First-principles data

* CuZn3SbO6 [R-3c]: PBE calculated band gap E_g 0.00 eV